r²SCAN+SOC gives a (111)-oriented surface of In2Sc6N [Fm-3m, #225] (thickness t = 20.6 Å) a work function of 3.91 eV.
hybrid DFT (HSE06) gives Br substituting for Te in a sheet of TaWS3Te (1 in 6) (remark: doubtful) a work function of 5.90 eV.
HISS+SOC predicts that a (010)-oriented film of Al2ZnPt3Zr3 (film thickness ca. 12 Å, Miller–Bravais indices {10-10} in the hexagonal parent, Pd substitution at the outermost Pt positions) has a work function of 3.80 eV.
optB88-vdW gives a (0001)-oriented surface of IrCaO3 [R-3, #148] (thickness t = 19.4 Å) a work function of 4.80 eV.